DFT results

When Ni3Pd3GeSi2 (#174) (biaxially strained by +1% in the (0001) plane) is calculated with PBE, the strain along the (0001) plane normal is -1.539 %. We ran PBEsol on Zn3CdO4 (#156) (biaxially strained by -0.75% in the (0001) plane) and found that its strain along the (0001) plane normal is 0.693 %.